Simulation summary

## RbK2Cd3Sb3 in P-62m, element: K
PBEsol, harmonic results
root-mean-square displacement of K along one axis at 298 K by PBEsol: 0.185 Å

## Ga2PtK in R-3m, No. 166, element: K
PBEsol, harmonic results
root-mean-square displacement of K along one axis at 298 K by PBEsol: 0.164 Å